Relaxed structures from a DFT study of Nb on Ga's site in GaAlAs2 (P-4m2)

They can include metastable forms and reference structures, such as a clean host or a free molecule. Learned potentials proposed many of the starting structures, and made any amorphous part.

A periodic cell (Al24As48Ga23Nb, charge -1, atomic moments summing to 1.9 μB), relaxed in r2SCAN:
96
Lattice="8.0284 0 -11.3381 4.0142 12.0426 -5.6691 8.0284 4.0142 11.3381" pbc="T T T"
Al 10.047 10.027 -14.162
As 10.031 8.02 -12.753
As 10.039 12.045 -12.756
As 14.044 12.037 -12.761
Nb 8.029 0.067 -11.32
Ga 8.033 4.05 -11.325
Ga 8.034 8.025 -11.342
Ga 12.042 8.032 -11.335
Ga 8.037 12.035 -11.337
Ga 12.043 12.047 -11.335
As 8.031 6.046 -9.902
As 12.042 6.026 -9.912
As 8.038 10.028 -9.931
As 12.047 10.044 -9.908
As 16.053 14.038 -9.927
As 8.033 2.125 -9.81
Al 6.01 2.024 -8.472
Al 10.053 2.027 -8.466
Al 6.023 6.023 -8.495
Al 10.038 6.022 -8.496
Al 10.034 10.037 -8.507
Al 14.056 10.039 -8.501
As 6.072 12.021 -7.152
As 6.003 4.027 -7.068
As 10.055 4.032 -7.059
As 6.013 8.032 -7.091
As 10.024 8.036 -7.089
As 14.046 8.033 -7.091
As 10.057 12.046 -7.09
As 14.064 12.048 -7.085
Ga 4.009 4.015 -5.654
Ga 8.025 4.021 -5.666
Ga 8.014 8.04 -5.672
Ga 12.032 8.037 -5.68
Ga 8.04 12.046 -5.682
Ga 12.056 12.047 -5.671
Ga 16.077 12.049 -5.67
Ga 12.056 4.024 -5.65
Ga 4.019 8.001 -5.645
As 4.027 2.007 -4.253
As 8.03 2.016 -4.24
As 4.01 5.996 -4.221
As 8.025 6.035 -4.243
As 12.032 6.048 -4.247
As 4.021 9.991 -4.223
As 8.026 10.045 -4.242
As 12.045 10.041 -4.249
As 16.061 10.04 -4.248
As 12.047 14.052 -4.238
As 16.068 14.061 -4.247
Al 2.023 2.007 -2.85
Al 6.024 2.012 -2.829
Al 10.039 2.01 -2.834
Al 2.006 6.012 -2.827
Al 6.021 6.017 -2.824
Al 10.029 6.03 -2.828
Al 14.039 6.03 -2.847
Al 6.019 10.018 -2.822
Al 10.034 10.031 -2.838
Al 14.055 10.03 -2.838
Al 10.034 14.048 -2.834
Al 14.062 14.048 -2.838
As 13.999 3.999 -1.487
As 2.001 4.011 -1.42
As 6.01 4.016 -1.409
As 10.014 4.02 -1.42
As 6.034 8.022 -1.4
As 10.042 8.034 -1.408
As 14.06 8.033 -1.419
As 10.031 12.038 -1.425
As 14.055 12.039 -1.426
Ga 4 4.012 0.003
Ga 8.018 4.012 0.002
Ga 12.032 4.022 -0.018
Ga 8.038 8.022 0.016
Ga 12.056 8.03 0.005
Ga 8.017 12.036 -0.011
Ga 12.043 12.043 -0.012
As 4.012 2.012 1.429
As 8.036 6.018 1.436
As 12.052 6.028 1.426
As 8.037 10.039 1.43
As 12.047 10.045 1.425
As 12.045 14.05 1.412
Al 6.021 6.021 2.837
Al 10.05 6.019 2.837
Al 10.043 10.038 2.842
Al 10.033 14.033 2.814
Al 14.06 14.034 2.812
As 10.046 4.015 4.247
As 10.051 12.045 4.25
As 6.027 4.017 4.251
As 10.039 8.028 4.251
Ga 8.037 4.017 5.665
Ga 8.027 8.028 5.665
As 8.03 6.029 7.093

A periodic cell (Al24As48Ga23Nb, charge +2), relaxed in r2SCAN:
96
Lattice="8.0284 0 -11.3381 4.0142 12.0426 -5.6691 8.0284 4.0142 11.3381" pbc="T T T"
As 10.037 8.027 -12.759
As 10.036 12.042 -12.739
As 14.053 12.046 -12.742
Ga 12.041 8.041 -11.334
Ga 12.047 12.043 -11.318
As 8.027 2.038 -9.919
As 8.032 6.031 -9.914
As 12.048 6.032 -9.923
As 8.03 10.038 -9.917
As 12.037 10.038 -9.911
As 16.05 14.053 -9.918
Al 10.083 2.004 -8.47
Al 10.049 6.019 -8.512
Al 10.035 10.023 -8.5
Al 14.048 10.035 -8.509
Al 14.048 14.043 -8.5
As 6.027 4.016 -7.091
As 10.032 4.02 -7.09
As 6.044 8.014 -7.096
As 10.043 8.018 -7.093
As 14.046 8.032 -7.099
As 6.056 12.043 -7.092
As 10.048 12.044 -7.109
As 14.037 12.039 -7.098
Ga 8.03 4.002 -5.664
Ga 12.053 4.01 -5.676
Ga 8.051 8.012 -5.67
Ga 12.051 8.032 -5.675
Ga 12.046 12.047 -5.661
Ga 16.033 12.03 -5.678
Ga 8.119 12.043 -5.61
As 4.019 2.004 -4.253
As 8.037 6.013 -4.254
As 12.035 6.016 -4.257
As 4.016 10.004 -4.25
As 12.04 10.035 -4.256
As 16.052 10.036 -4.253
As 12.04 14.054 -4.25
As 8.028 2.005 -4.24
As 4.018 6.008 -4.246
As 8.034 10.018 -4.247
As 16.048 14.031 -4.247
Al 14.052 6.07 -2.876
Al 14.043 10.047 -2.85
Al 18.055 10.047 -2.851
Al 6.021 2.02 -2.834
Al 6.035 6.024 -2.844
Al 10.037 6.029 -2.836
Al 6.069 10.04 -2.797
Al 10.046 10.036 -2.834
Al 14.036 14.048 -2.834
Al 10.046 14.051 -2.83
Al 18.017 14.057 -2.802
As 2.03 4.027 -1.428
As 6.027 4.025 -1.427
As 10.025 4.017 -1.434
As 14.02 4.018 -1.424
As 6.014 8.021 -1.423
As 10.029 8.032 -1.427
As 14.032 8.04 -1.429
As 10.035 12.042 -1.429
As 14.042 12.041 -1.427
Ga 16.059 8.109 -0.067
Ga 4.036 4.033 0.001
Ga 8.023 4.019 0.006
Ga 8.029 8.029 -0.003
Ga 12.024 8.042 -0.006
Ga 8.049 12.036 0.008
Ga 12.036 12.034 -0.012
Ga 16.042 12.05 -0.013
Ga 11.96 4.013 0.057
As 4.022 2.025 1.421
As 8.022 6.025 1.415
As 12.032 6.038 1.421
As 8.023 10.031 1.417
As 12.037 10.038 1.416
As 12.04 14.054 1.402
Al 6.022 6.029 2.83
Al 10.018 6.028 2.834
Al 10.028 10.027 2.82
Al 14.042 10.023 2.818
Al 10.039 14.005 2.798
Al 14.04 14.001 2.799
Al 13.998 6.012 2.868
As 6.018 4.02 4.235
As 10.026 4.016 4.235
As 10.026 8.033 4.242
As 10.016 12.034 4.242
Ga 8.021 4.019 5.647
Ga 12.029 8.023 5.65
Ga 12.043 11.96 5.603
Ga 12.017 4.012 5.664
Ga 8.017 8.042 5.655
As 8.028 6.023 7.072
Al 10.03 6.071 8.465
Nb 8.029 4.014 11.333

A periodic cell (Al24As48Ga23Nb, atomic moments summing to 1.4 μB), relaxed in r2SCAN:
96
Lattice="8.0284 0 -11.3381 4.0142 12.0426 -5.6691 8.0284 4.0142 11.3381" pbc="T T T"
Al 10.034 6.021 -14.17
Al 10.024 10.023 -14.152
As 10.036 12.046 -12.759
As 14.045 12.04 -12.764
As 10.031 8.021 -12.747
Ga 8.027 4.052 -11.338
Ga 12.046 8.032 -11.335
Ga 12.042 12.045 -11.339
As 8.032 2.073 -9.875
As 8.031 6.045 -9.911
As 12.046 6.025 -9.915
As 8.041 10.039 -9.927
As 12.049 10.043 -9.916
As 16.048 14.045 -9.929
Al 6.013 2.023 -8.485
Al 10.051 2.021 -8.485
Al 6.024 6.024 -8.503
Al 10.04 6.023 -8.504
Al 6.039 10.025 -8.523
Al 10.041 10.037 -8.508
Al 14.057 10.036 -8.506
Al 14.051 14.047 -8.504
As 6.017 4.026 -7.08
As 10.046 4.026 -7.076
As 6.02 8.031 -7.09
As 10.03 8.034 -7.095
As 14.051 8.031 -7.092
As 6.098 12.045 -7.136
As 10.064 12.045 -7.093
As 14.061 12.043 -7.09
Ga 8.03 4.016 -5.667
Ga 12.05 4.023 -5.661
Ga 4.013 7.992 -5.667
Ga 8.027 8.033 -5.672
Ga 12.038 8.039 -5.682
Ga 8.07 12.042 -5.667
Ga 12.06 12.047 -5.668
Ga 16.064 12.042 -5.669
As 4.026 2.014 -4.259
As 12.032 6.043 -4.256
As 8.03 2.011 -4.246
As 4.013 6.004 -4.236
As 8.029 6.028 -4.247
As 4.018 9.964 -4.198
As 8.036 10.037 -4.244
As 12.046 10.041 -4.249
As 16.058 10.039 -4.245
As 12.045 14.057 -4.247
As 16.059 14.052 -4.246
Al 2.024 2.024 -2.854
Al 14.035 6.038 -2.854
Al 6.025 2.009 -2.834
Al 6.025 6.018 -2.832
Al 10.033 6.027 -2.833
Al 6.04 10.015 -2.814
Al 10.042 10.033 -2.834
Al 14.05 10.036 -2.835
Al 14.051 14.048 -2.837
As 13.974 4.016 -1.47
As 2.005 4.018 -1.419
As 6.013 4.014 -1.418
As 10.012 4.017 -1.426
As 6.035 8.016 -1.402
As 10.04 8.03 -1.415
As 14.051 8.033 -1.42
As 10.036 12.042 -1.423
As 14.047 12.044 -1.422
Ga 4.008 4.014 0.002
Ga 8.016 4.018 0
Ga 12.006 4.017 0.002
Ga 8.04 8.024 0.014
Ga 12.045 8.032 0.003
Ga 8.023 12.042 -0.013
Ga 12.041 12.044 0
Ga 16.053 12.051 -0.002
As 4.02 2.011 1.425
As 8.032 6.021 1.432
As 12.044 6.027 1.426
As 8.033 10.043 1.42
As 12.045 10.041 1.425
As 12.046 14.055 1.422
Al 6.026 2.008 2.836
Al 6.023 6.021 2.837
Al 10.04 6.02 2.838
Al 10.037 10.035 2.834
Al 10.022 14.034 2.813
As 10.038 4.013 4.248
As 10.033 8.03 4.249
As 10.039 12.041 4.247
As 6.024 4.016 4.252
Ga 8.032 4.018 5.668
Ga 12.044 4.014 5.665
Ga 8.026 8.03 5.67
Ga 12.039 8.031 5.668
Nb 12.043 16.05 5.662
As 8.03 6.026 7.093

A periodic cell (Al24As48Ga23Nb, charge +1, atomic moments summing to 0.7 μB), relaxed in r2SCAN:
96
Lattice="8.0284 0 -11.3381 4.0142 12.0426 -5.6691 8.0284 4.0142 11.3381" pbc="T T T"
As 10.033 8.023 -12.761
As 10.039 12.041 -12.755
As 14.044 12.042 -12.757
Ga 12.041 8.034 -11.341
Ga 12.042 12.04 -11.329
As 8.03 2.077 -9.914
As 8.031 6.045 -9.917
As 12.045 6.027 -9.923
As 8.036 10.041 -9.917
As 12.042 10.034 -9.915
As 16.047 14.048 -9.922
Al 10.066 2.01 -8.483
Al 10.043 6.024 -8.511
Al 10.041 10.031 -8.499
Al 14.051 10.034 -8.507
Al 14.046 14.047 -8.5
As 6.023 4.018 -7.095
As 10.033 4.022 -7.091
As 6.033 8.02 -7.099
As 10.039 8.024 -7.092
As 14.046 8.03 -7.094
As 6.095 12.044 -7.092
As 10.067 12.044 -7.097
As 14.053 12.041 -7.095
Ga 8.027 4.007 -5.671
Ga 12.046 4.012 -5.673
Ga 8.037 8.023 -5.671
Ga 12.044 8.031 -5.673
Ga 12.06 12.046 -5.663
Ga 16.05 12.034 -5.674
Ga 8.105 12.04 -5.638
As 4.022 2.002 -4.253
As 4.017 5.995 -4.252
As 8.033 6.017 -4.256
As 12.033 6.019 -4.254
As 12.041 10.037 -4.252
As 16.053 10.035 -4.251
As 8.029 2.005 -4.248
As 4.016 9.967 -4.247
As 8.038 10.025 -4.243
As 16.048 14.04 -4.247
As 12.042 14.052 -4.246
Al 14.044 6.051 -2.859
Al 6.025 2.012 -2.833
Al 6.027 6.018 -2.845
Al 10.031 6.024 -2.833
Al 6.051 10.031 -2.813
Al 10.045 10.033 -2.829
Al 14.044 10.043 -2.844
Al 14.042 14.047 -2.831
Al 18.035 14.048 -2.817
As 2.016 4.023 -1.43
As 6.013 4.019 -1.426
As 10.007 4.015 -1.425
As 13.981 4.015 -1.427
As 6.019 8.017 -1.424
As 10.031 8.028 -1.421
As 14.039 8.039 -1.427
As 10.034 12.043 -1.424
As 14.042 12.041 -1.422
Nb 0.001 0.002 -0.002
Ga 4.018 4.021 0
Ga 8.01 4.015 0.003
Ga 11.975 4.014 0.028
Ga 8.027 8.023 -0.001
Ga 12.032 8.034 -0.002
Ga 16.057 8.097 -0.037
Ga 8.032 12.038 -0.002
Ga 12.037 12.039 -0.003
Ga 16.047 12.056 -0.008
As 4.025 2.015 1.424
As 8.024 6.019 1.42
As 12.031 6.03 1.424
As 8.024 10.032 1.414
As 12.039 10.037 1.419
As 12.041 14.057 1.414
Al 6.03 2.011 2.841
Al 6.02 6.025 2.832
Al 10.025 6.027 2.838
Al 10.028 10.029 2.824
Al 14.047 10.031 2.821
Al 10.031 14.022 2.809
Al 14.049 14.024 2.811
Al 14.019 6.02 2.853
As 6.021 4.02 4.245
As 10.034 4.015 4.241
As 10.027 8.032 4.247
As 10.028 12.034 4.241
Ga 12.045 11.976 5.634
Ga 8.027 4.018 5.656
Ga 12.033 4.011 5.664
Ga 8.02 8.033 5.665
Ga 12.035 8.016 5.656
As 8.026 6.018 7.085
Al 10.038 6.048 8.478
Al 10.033 10.039 8.489

A periodic cell (Al12As24Ga11Nb, charge +2), relaxed in HSE06:
48
Lattice="-4.0142 -8.0284 -5.6691 4.0142 -8.0284 5.6691 -8.0284 4.0142 5.6691" pbc="T T T"
Nb -4.023 -8.015 -5.634
Al -6.067 -6.036 -2.808
As -2.028 -12.032 -1.425
As -6.009 -8.035 -1.419
As -2.01 -8.024 -1.412
As -6.024 -4.018 -1.436
As -2.029 -4.009 -1.426
Ga -4.014 -8.028 0.012
Ga -4.026 -4.035 0.008
Ga -7.969 -4.027 0.061
As 0.001 -13.976 1.414
As -4.012 -10.039 1.424
As -0.004 -10.018 1.433
As -8.021 -6.047 1.424
As -4.009 -6.028 1.418
As 0.004 -6.035 1.429
As -0.005 -2.058 1.401
As -8.016 -1.997 1.415
As -4.022 -2.024 1.413
Al -6.03 -9.996 2.802
Al -2.015 -10.039 2.835
Al -6.006 -6.017 2.828
Al -2.01 -6.012 2.828
Al -6.017 -2.026 2.836
Al -9.996 -6.003 2.853
Al -9.987 -2.016 2.852
Al -2.057 -2.006 2.859
As -5.994 -8.025 4.232
As -2.005 -8.026 4.221
As -6.021 -4.023 4.24
As -2.006 -4.016 4.236
As -5.999 -0.013 4.232
As -6.024 -12.049 4.258
As 1.984 -8.023 4.261
Ga -8.017 -7.939 5.59
Ga -4.015 -4.014 5.647
Ga -8.019 -0.082 5.592
Ga -3.997 -8.028 5.66
Ga -0.079 -8.031 5.728
Ga -8.014 -4.012 5.658
Ga -0.018 -3.996 5.669
Ga -4.004 -0.01 5.665
As -4.012 -6.017 7.065
As -0.011 -6.001 7.088
As -4.011 -2.019 7.072
Al -6 -6.058 8.468
Al -2.026 -6.069 8.475
Al -6 -1.956 8.474

A periodic cell (Al12As24Ga11Nb, charge +1, net moment 1 μB), relaxed in HSE06 with forces of up to 0.13 eV/Å left:
48
Lattice="-4.0142 -8.0284 -5.6691 4.0142 -8.0284 5.6691 -8.0284 4.0142 5.6691" pbc="T T T"
Nb -4.024 -8.024 -5.649
Al -6.049 -6.021 -2.814
As -2.02 -12.045 -1.428
As -6.007 -8.032 -1.425
As -2.01 -8.024 -1.431
As -6.01 -4.011 -1.424
As -2.011 -4.007 -1.437
Ga -8.016 -8.035 -0.001
Ga -4.007 -8.027 0.005
Ga -7.981 -4.017 0.033
Ga -4.006 -4.023 0
As -0.009 -13.979 1.419
As -4.014 -10.035 1.423
As -0.002 -10.02 1.42
As -8.017 -6.035 1.422
As -4.007 -6.023 1.417
As -0.002 -6.034 1.414
As 0.011 -2.074 1.411
As -8.02 -1.999 1.419
As -4.016 -2.018 1.417
Al -6.027 -10.022 2.82
Al -2.01 -10.035 2.837
Al -10.008 -6.019 2.845
Al -6.009 -6.022 2.83
Al -2.008 -6.021 2.832
Al -10.011 -2.007 2.837
Al -6.016 -2.015 2.834
Al -2.028 -2.007 2.845
As -6.013 -8.03 4.232
As -2.025 -8.029 4.239
As -6.026 -4.019 4.236
As -2.011 -4.016 4.238
As -6.001 -0.009 4.236
As -5.984 -12.051 4.262
As 1.952 -8.019 4.252
Ga -8.027 -7.974 5.623
Ga -8.021 -0.053 5.619
Ga -4.02 -8.024 5.669
Ga -0.057 -8.031 5.697
Ga -8.025 -4.014 5.658
Ga -4.02 -4.017 5.654
Ga -0.012 -4.005 5.669
As -4.014 -6.014 7.082
As -0.01 -6.013 7.089
As -4.012 -2.02 7.079
Al -6.013 -6.033 8.481
Al -2.015 -6.044 8.492
Al -6.015 -1.984 8.478

A periodic cell (Al12As24Ga11Nb, net moment 2 μB), relaxed in HSE06 with forces of up to 0.10 eV/Å left:
48
Lattice="-4.0142 -8.0284 -5.6691 4.0142 -8.0284 5.6691 -8.0284 4.0142 5.6691" pbc="T T T"
Nb -4.019 -8.021 -5.655
Al -6.033 -6.004 -2.819
As -2.007 -12.059 -1.42
As -6.016 -8.027 -1.432
As -1.999 -8.022 -1.443
As -6.016 -4.003 -1.412
As -1.998 -3.993 -1.415
Ga -4.001 -8.018 -0.017
Ga -8.01 -4.009 0.01
Ga -4.004 -4.012 0.004
As -4.004 -10.023 1.398
As -0.006 -10.032 1.4
As -8.029 -6.027 1.417
As -4.011 -6.021 1.417
As -0.005 -6.026 1.406
As -8.028 -1.998 1.421
As -4.011 -2.006 1.421
As 0.007 -13.98 1.474
As 0.003 -2.07 1.468
Al -6.006 -10.033 2.81
Al -2.007 -10.038 2.827
Al -6.02 -6.025 2.829
Al -2.007 -6.023 2.833
Al -6.019 -2.005 2.831
Al -10.022 -6.039 2.85
Al -10.017 -1.979 2.852
Al -2.016 -2.025 2.854
As -5.968 -12.045 4.206
As -6.026 -8.036 4.23
As -2.027 -8.035 4.237
As 1.953 -8.034 4.2
As -6.025 -4.016 4.235
As -6.014 0.001 4.239
As -2.025 -4.028 4.258
Ga -8.031 -8.018 5.655
Ga -4.026 -8.027 5.663
Ga -0.023 -8.037 5.657
Ga -8.03 -4.012 5.662
Ga -4.028 -4.027 5.675
Ga -0.004 -4.015 5.667
Ga -8.021 -0.011 5.66
Ga -4.007 -0.005 5.666
As -4.018 -6.03 7.093
As 0.007 -6.033 7.073
As -4.016 -2.014 7.085
Al -6.035 -6.032 8.48
Al -1.993 -6.031 8.485
Al -6.031 -2.002 8.483

A periodic cell (Al12As24Ga11Nb, charge -2, net moment 2 μB), relaxed in HSE06:
48
Lattice="-4.0142 -8.0284 -5.6691 4.0142 -8.0284 5.6691 -8.0284 4.0142 5.6691" pbc="T T T"
Al -2.021 -5.971 -2.852
Al -2.031 -10.061 -2.85
Al -6.05 -5.93 -2.796
As -2.036 -12.076 -1.46
As -6.03 -8.025 -1.478
As -2.035 -8.017 -1.474
As -2.028 -3.969 -1.445
As -6.031 -3.943 -1.385
Ga -4.041 -8.022 -0.022
Ga -0.037 -8.036 -0.018
Ga -8.059 -3.981 -0.014
Ga -4.023 -3.989 0.009
Ga -0.021 -4.012 -0.027
As -0.077 -10.053 1.367
As -4.021 -10.037 1.386
As -8.055 -6.014 1.394
As -4.018 -6.016 1.402
As -0.075 -6.017 1.367
As -8.058 -1.97 1.393
As -0.042 -13.947 1.477
As -4.02 -2.058 1.48
As -0.048 -2.087 1.474
Al -6.025 -10.056 2.802
Al -6.038 -6.028 2.802
Al -6.05 -2.002 2.816
Al -2.048 -9.939 2.875
Al -2.042 -6.141 2.885
Al -2.035 -2.101 2.887
As 1.848 -8.026 3.979
As -6.06 -12.036 4.238
As -6.034 -8.039 4.205
As -6.056 -4.021 4.226
As -6.033 0.01 4.223
As -2.034 -4.098 4.275
As -1.818 -8.047 4.353
Ga -3.932 -8.04 5.526
Ga -8.051 -8.026 5.622
Ga -4 0.007 5.633
Nb 3.792 -8.014 5.69
Ga -4.044 -4.051 5.673
Ga -0.015 -4.043 5.67
Ga 1.191 -8.036 6.396
As -4.03 -6.083 7.042
As -4.022 -2 7.042
As -0.005 -5.989 7.127
Al -6.06 -6.04 8.389
Al -6.064 -1.991 8.389
Al -2.026 -6 8.484

A periodic cell (Al12As24Ga11Nb, charge -4), relaxed in HSE06 with forces of up to 0.11 eV/Å left:
48
Lattice="-4.0142 -8.0284 -5.6691 4.0142 -8.0284 5.6691 -8.0284 4.0142 5.6691" pbc="T T T"
Al -2.135 -9.992 -2.947
Al -2.152 -6.068 -2.933
Al -5.914 -5.92 -2.856
As -2.009 -11.948 -1.468
As -5.976 -7.995 -1.492
As -1.967 -8.034 -1.439
As -2.021 -4.118 -1.437
As -6.044 -3.963 -1.382
Ga -8.175 -3.986 -0.078
Ga -3.967 -12.065 0.012
Ga -0.04 -12.015 0.049
Ga -3.984 -8.028 -0.01
Ga -4.012 -3.997 0.02
Ga 0.018 -8.053 0.139
Ga -0.037 -4.065 0.077
As -0.082 -14.176 1.197
As -0.078 -1.885 1.2
As -3.93 -10.036 1.42
As -8.059 -6.004 1.373
As -3.962 -6.021 1.443
As -8.097 -1.993 1.396
As 0.187 -10.089 1.539
As 0.205 -6.017 1.537
As -4.032 -2.109 1.593
Al -5.983 -10.08 2.806
Al -6.032 -6.034 2.806
Al -1.902 -2.064 2.827
Al -1.899 -9.968 2.862
Al -1.895 -6.136 2.869
Al -6.104 -2.008 2.861
As 1.048 -8.038 3.769
As -6.089 -8.047 4.202
As -1.953 -4.071 4.239
As -6.078 0.032 4.224
As -6.272 -11.984 4.288
As -6.066 -4.034 4.251
As -1.888 -8.062 4.38
Nb 3.088 -8.033 5.036
Ga -4.009 -8.054 5.529
Ga -3.99 -4.028 5.619
Ga -3.998 0.032 5.568
Ga 0.856 -8.017 6.344
As -3.967 -6.069 6.982
As -3.924 -1.969 6.971
As -0.007 -5.916 7.255
Al -2.077 -5.919 8.553
Al -5.598 -5.994 8.807
Al -5.529 -2.062 8.842

A periodic cell (Al12As24Ga11Nb, charge -3, net moment 3 μB), relaxed in HSE06:
48
Lattice="-4.0142 -8.0284 -5.6691 4.0142 -8.0284 5.6691 -8.0284 4.0142 5.6691" pbc="T T T"
Al -2.017 -10.066 -2.824
Al -2.016 -5.968 -2.829
Al -6.004 -5.934 -2.819
As -2.019 -12.1 -1.455
As -6.024 -8.019 -1.475
As -2.012 -8.019 -1.457
As -6.02 -3.95 -1.388
As -2.004 -3.949 -1.437
Ga -0.03 -12.107 -0.013
Ga -8.012 -8.014 -0.037
Ga -4.027 -8.023 -0.021
Ga -0.029 -8.043 0.012
Ga -8.075 -3.978 -0.034
Ga -4.01 -3.983 0.005
Ga -0.017 -3.954 0.01
As -0.067 -10.088 1.356
As -4.013 -10.039 1.385
As -8.049 -6.007 1.399
As -4.011 -6.013 1.405
As -0.065 -5.992 1.351
As -8.056 -1.974 1.401
As 0.01 -14.036 1.473
As -4.024 -2.078 1.512
As 0.013 -2.014 1.48
Al -6.016 -10.081 2.812
Al -6.036 -6.033 2.806
Al -6.056 -2.001 2.832
Al -2.029 -9.949 2.87
Al -2.021 -6.131 2.878
Al -1.987 -2.079 2.86
As 1.665 -8.025 3.906
As -6.049 -8.049 4.208
As -6.058 -4.025 4.235
As -6.036 0.024 4.227
As -6.1 -12.022 4.274
As -2.02 -4.084 4.263
As -1.834 -8.045 4.35
Ga -3.949 -8.044 5.527
Nb 3.656 -8.028 5.583
Ga -0.003 -4.052 5.669
Ga -4.032 -4.045 5.664
Ga 1.117 -8.042 6.369
As -4.019 -6.076 7.038
As -4.008 -1.998 7.037
As -0.007 -5.976 7.155
Al -6.051 -6.031 8.387
Al -6.053 -2.001 8.383
Al -2.027 -5.96 8.509

A periodic cell (Al12As24Ga11Nb, charge -2, net moment 4 μB), relaxed in HSE06:
48
Lattice="-4.0142 -8.0284 -5.6691 4.0142 -8.0284 5.6691 -8.0284 4.0142 5.6691" pbc="T T T"
Al -5.993 -5.999 -2.853
Al -1.987 -10.062 -2.807
Al -2.003 -5.985 -2.809
As -2.004 -12.084 -1.418
As -6.009 -8.008 -1.434
As -1.989 -8.021 -1.443
As -5.999 -3.995 -1.415
As -1.955 -3.972 -1.413
Ga -0.027 -12.099 0.032
Ga -8.007 -8.038 0.003
Ga -3.991 -8.013 -0.015
Ga -0.009 -8.024 0.007
Ga -8.013 -4 -0.007
Ga -3.981 -3.99 -0.019
Ga 0.028 -3.962 0.038
As -4.011 -10.026 1.39
As -0.012 -10.049 1.38
As -8.024 -6.019 1.418
As -4.012 -6.002 1.411
As -0.021 -6.005 1.388
As -8.034 -1.998 1.431
As -4.003 -2.005 1.425
As 0.03 -14.037 1.491
As 0.046 -2.034 1.514
Al -6.004 -10.074 2.828
Al -2.007 -10.036 2.824
Al 1.979 -10.026 2.811
Al -6.021 -6.037 2.833
Al -2.014 -6.028 2.837
Al 1.978 -6.038 2.81
Al -6.014 -1.994 2.832
Al -1.978 -1.994 2.829
As 1.874 -8.03 4.148
As -5.95 -12.048 4.22
As -6.056 -8.051 4.234
As -2.06 -8.037 4.242
As -6.031 -4.015 4.236
As -2.035 -4.017 4.243
As -6.006 0.012 4.244
Ga -0.016 -8.046 5.642
Nb 3.945 -8.042 5.63
Ga -4.054 -8.028 5.662
Ga -4.025 -4.038 5.676
Ga -0.007 -4.033 5.662
As -4.017 -6.034 7.106
As 0.015 -6.046 7.069
As -4.019 -2.024 7.091
Al -1.973 -5.997 8.499

A periodic cell (Al12As24Ga11Nb, charge -1, net moment 1 μB), relaxed in HSE06:
48
Lattice="-4.0142 -8.0284 -5.6691 4.0142 -8.0284 5.6691 -8.0284 4.0142 5.6691" pbc="T T T"
Al -2.005 -10.055 -2.818
Al -6.002 -6.009 -2.828
Al -1.995 -5.992 -2.818
As -1.987 -12.065 -1.428
As -6.009 -8.024 -1.431
As -1.992 -8.021 -1.449
As -5.998 -3.999 -1.423
As -1.969 -3.988 -1.426
Ga 0.006 -12.081 0.025
Ga -8.017 -8.033 -0.007
Ga -3.99 -8.013 -0.021
Ga -0.007 -8.027 -0.003
Ga -8.008 -4.005 -0.017
Ga -3.981 -4.007 -0.011
Ga 0.021 -3.982 0.028
As -3.996 -10.021 1.386
As -0.003 -10.04 1.378
As -8.034 -6.021 1.411
As -4.009 -6.015 1.415
As -0.004 -6.021 1.385
As -8.03 -2.001 1.415
As -3.999 -2.009 1.423
As 0.018 -14.06 1.469
As 0.012 -1.994 1.461
Al -5.997 -10.032 2.803
Al -1.995 -10.032 2.818
Al -6.026 -6.03 2.825
Al -1.998 -6.031 2.825
Al -6.017 -1.999 2.824
Al -1.987 -2.016 2.847
As -5.952 -12.045 4.172
As -6.032 -8.038 4.224
As -2.024 -8.036 4.24
As 1.938 -8.039 4.155
As -6.03 -4.014 4.227
As -2.017 -4.031 4.246
As -6.012 0.003 4.236
Ga -0.002 -8.043 5.646
Ga -4.03 -8.028 5.656
Ga -4.024 -4.03 5.664
Ga 0.013 -4.02 5.654
As -4.011 -6.03 7.087
As 0.024 -6.039 7.065
As -4.014 -2.016 7.077
Al -6.039 -6.037 8.467
Al -1.976 -6.033 8.476
Al -6.038 -2.001 8.474
Nb -4.026 -4.008 11.276

A periodic cell (Al12As24Ga11Nb, charge -1, net moment 3 μB), relaxed in HSE06:
48
Lattice="-4.0142 -8.0284 -5.6691 4.0142 -8.0284 5.6691 -8.0284 4.0142 5.6691" pbc="T T T"
Nb -4.006 -8.025 -5.651
Al -1.993 -10.062 -2.803
Al -6.014 -6.006 -2.818
Al -1.986 -5.982 -2.802
As -1.989 -12.084 -1.427
As -6.009 -8.023 -1.429
As -1.99 -8.02 -1.446
As -6.023 -3.996 -1.412
As -1.984 -3.972 -1.414
Ga -8.021 -8.025 -0.011
Ga -3.988 -8.013 -0.019
Ga -8.044 -4 -0.015
Ga -4 -3.999 -0.008
As -3.994 -10.025 1.381
As -0.002 -10.048 1.375
As -8.036 -6.017 1.414
As -4.008 -6.01 1.41
As -0.008 -6.015 1.38
As -8.032 -1.999 1.42
As -3.997 -1.999 1.414
As 0.021 -13.988 1.519
As 0.012 -2.066 1.519
Al -6 -10.043 2.784
Al -1.997 -10.04 2.816
Al -6.023 -6.027 2.82
Al -2 -6.027 2.823
Al -6.012 -1.997 2.819
Al -2.004 -2.021 2.858
As -5.962 -12.046 4.141
As 1.972 -8.038 4.145
As -6.027 -8.045 4.216
As -2.01 -8.039 4.228
As -6.027 -4.013 4.224
As -6.016 0.011 4.227
As -2.022 -4.037 4.252
Ga -4.02 -8.035 5.645
Ga 0.03 -8.041 5.623
Ga -8.024 -8.061 5.671
Ga -8.029 -4.015 5.66
Ga -4.026 -4.034 5.664
Ga 0.008 -4.029 5.657
Ga -8.015 0.031 5.679
As -4.014 -6.039 7.073
As 0.031 -6.048 7.059
As -4.017 -2.013 7.063
Al -6.032 -6.022 8.459
Al -1.978 -6.024 8.456
Al -6.034 -2.018 8.461
